First-principles data

When the (011) surface of Sr3Be2ZnSi3 [Cmcm] is calculated with r²SCAN, the surface energy is 0.96 J/m2.
When Ca2Mn2Nd2O9 [#150] is calculated with HSE (remark: 4f levels left out), the theoretical least direct gap is 4.05 eV.
We ran HSE on F2OSn [#62] and found that its theoretical least direct gap is 4.33 eV.
We ran r2SCAN+rVV10 on CsW3Te3 [P63/m] and found that its volume is 29.3 Å³/atom.